{"compound": "monoclinic Li8TeSe3O16", "space_group": "P2, monoclinic", "method": "PBEsol", "conduction-band effective mass [m₀]": 0.76}
{"compound": "rhombohedral Y2Se3 (yttrium(III) selenide)", "space_group": "R-3c, rhombohedral", "method": "TASK", "conduction-band effective mass [m₀]": 0.87}